First-principles data

Compound & System & Theory & Remark & Work function Φ of the adsorbate/substrate system [eV] \\
\hline
bare Ru(0001) & intact adsorbed COS, coverage 0.99 per nm² & r2SCAN on r2SCAN+rVV10 geometries & at best metastable, as a reacted form is lower & 4.68 \\